Calculated properties

- (101)-oriented α-cristobalite SiO2 with a single-silanol surface concentration of 4.9 × 10¹⁴ cm⁻², B atom (in a molecule with no bond to the surface; bonded to 3 O) of intact adsorbed B(OEt)3, adsorbed at an areal density of 0.61/nm²: HSE06 ΔSCF on r²SCAN+rVV10 geometries (remark: not checked against measurements) core-level B 1s binding-energy shift (relative to B bonded to 3 O in gaseous B(OEt)3) 0.97 eV
- c-boron nitride, S(N)–S(N), charge 0, atom: B with 2 N at 1.49 to 1.51 Å, 1 B at 1.64 Å and 2 S at 1.73 to 2.23 Å, 1.7 Å from the defect: r²SCAN ΔSCF (remark: such values missed their lab check, which had only other elements) B 1s core-level shift relative to the perfect crystal -2.58 eV, B 1s initial-state CLS vs. defect-free bulk -1.85 eV, core-hole screening component of the boron 1s XPS chemical shift vs. the defect-free crystal -0.73 eV